formula	symmetry	theory	result
ZrSeCl	#59	r2SCAN+rVV10	average Bader volume of Zr 13.7 Å³; average Bader volume of Se 29.1 Å³; average Bader volume of Cl 29.2 Å³
Sr2Pt7O18	P-1	r2SCAN	average Bader volume of Sr 16.4 Å³; average Bader volume of Pt 12.1 Å³; average Bader volume of O 11.0 Å³
NaBi(SeO4)2	#12	r2SCAN	average Bader volume of Na 8.8 Å³; average Bader volume of Bi 17.9 Å³; average Bader volume of Se 8.7 Å³; average Bader volume of O 17.4 Å³
La4Sb2PS	#10	r2SCAN+rVV10	average Bader volume of La 23.5 Å³; average Bader volume of Sb 42.2 Å³; average Bader volume of P 34.0 Å³; average Bader volume of S 31.1 Å³
Mg3Au3Zn2	#71	r2SCAN	average Bader volume of Mg 5.8 Å³; average Bader volume of Au 28.6 Å³; average Bader volume of Zn 15.8 Å³
Ba2Mg7H18	#2	r2SCAN	average Bader volume of Ba 25.8 Å³; average Bader volume of Mg 5.8 Å³; average Bader volume of H 12.0 Å³
Rb2KInH6	Fm-3m	r2SCAN	average Bader volume of Rb 29.3 Å³; average Bader volume of K 20.9 Å³; average Bader volume of In 17.5 Å³; average Bader volume of H 14.0 Å³
Na4MnO4	#2	r2SCAN+U	average Bader volume of Na 8.8 Å³; average Bader volume of Mn 9.4 Å³; average Bader volume of O 18.7 Å³
LuB6O9(OH)3	#161	r2SCAN	average Bader volume of Lu 11.1 Å³; average Bader volume of H 2.0 Å³; average Bader volume of B 1.4 Å³; average Bader volume of O 14.4 Å³
La11Ni4In9	#65	r2SCAN	average Bader volume of La 24.9 Å³; average Bader volume of Ni 21.4 Å³; average Bader volume of In 32.6 Å³
Ba5Si2N6	#19	r2SCAN	average Bader volume of Ba 25.4 Å³; average Bader volume of Si 3.7 Å³; average Bader volume of N 18.4 Å³
LaCoSn3	#65	r2SCAN	average Bader volume of La 23.8 Å³; average Bader volume of Co 16.6 Å³; average Bader volume of Sn 27.5 Å³
URu2Si2	#139	r2SCAN	average Bader volume of U 19.9 Å³; average Bader volume of Ru 18.2 Å³; average Bader volume of Si 13.3 Å³
Y6MgSi2S14	#143	r2SCAN	average Bader volume of Y 14.5 Å³; average Bader volume of Mg 5.3 Å³; average Bader volume of Si 5.3 Å³; average Bader volume of S 26.9 Å³
SrHo2CuO5	#62	r2SCAN+U	average Bader volume of Sr 17.4 Å³; average Bader volume of Ho 12.4 Å³; average Bader volume of Cu 9.6 Å³; average Bader volume of O 13.1 Å³
Rb2TcI4Br2	#139	r2SCAN+rVV10	average Bader volume of Rb 29.6 Å³; average Bader volume of Tc 15.1 Å³; average Bader volume of I 45.8 Å³; average Bader volume of Br 37.2 Å³
Mn6GaAl	#123	r2SCAN	average Bader volume of Mn 14.1 Å³; average Bader volume of Ga 16.6 Å³; average Bader volume of Al 12.0 Å³
VFeCo4Ga2	#166	r2SCAN	average Bader volume of V 9.5 Å³; average Bader volume of Fe 10.8 Å³; average Bader volume of Co 12.2 Å³; average Bader volume of Ga 12.0 Å³
Li2BaThBr8	P2/m	r2SCAN+rVV10	average Bader volume of Li 4.2 Å³; average Bader volume of Ba 28.7 Å³; average Bader volume of Th 21.4 Å³; average Bader volume of Br 42.6 Å³
C14H15IO4S	P-1	r2SCAN+rVV10	average Bader volume of C 9.3 Å³; average Bader volume of H 6.4 Å³; average Bader volume of O 16.2 Å³; average Bader volume of S 17.0 Å³; average Bader volume of I 43.2 Å³
CoPdO4	#14	r2SCAN+U	average Bader volume of Co 6.9 Å³; average Bader volume of Pd 10.4 Å³; average Bader volume of O 9.9 Å³
Y2Se	#63	r2SCAN+rVV10	average Bader volume of Y 26.2 Å³; average Bader volume of Se 30.5 Å³
LiO2 (lithium superoxide)	#61	r2SCAN	average Bader volume of Li 3.1 Å³; average Bader volume of O 12.8 Å³
CoRh4ZnGa2	P4/mmm	r2SCAN	average Bader volume of Co 10.2 Å³; average Bader volume of Rh 16.0 Å³; average Bader volume of Zn 10.2 Å³; average Bader volume of Ga 10.9 Å³
C10H10Ag3N3O12S2	#7	r2SCAN+rVV10	average Bader volume of Ag 19.4 Å³; average Bader volume of C 9.6 Å³; average Bader volume of O 15.2 Å³; average Bader volume of N 11.1 Å³; average Bader volume of H 4.0 Å³; average Bader volume of S 5.0 Å³
La3SI7	#156	r2SCAN+rVV10	average Bader volume of La 23.0 Å³; average Bader volume of S 39.2 Å³; average Bader volume of I 53.5 Å³
Mn3Ni12Sb	#123	r2SCAN	average Bader volume of Mn 10.1 Å³; average Bader volume of Ni 11.5 Å³; average Bader volume of Sb 15.8 Å³
Ba2Fe2P2N	#12	r2SCAN	average Bader volume of Ba 25.5 Å³; average Bader volume of Fe 12.4 Å³; average Bader volume of P 27.1 Å³; average Bader volume of N 14.6 Å³
RhPt2Cu	P4/mmm	r2SCAN	average Bader volume of Rh 13.9 Å³; average Bader volume of Pt 16.1 Å³; average Bader volume of Cu 9.9 Å³
TiIr4Zn2Sn	#123	r2SCAN	average Bader volume of Ti 8.5 Å³; average Bader volume of Ir 18.8 Å³; average Bader volume of Zn 10.1 Å³; average Bader volume of Sn 13.4 Å³
Tl5AcTe4	C2/m	r2SCAN+rVV10	average Bader volume of Tl 31.4 Å³; average Bader volume of Ac 27.8 Å³; average Bader volume of Te 43.8 Å³
HP2-silicon disulfide	-	r2SCAN	average Bader volume of Si 5.9 Å³; average Bader volume of S 31.2 Å³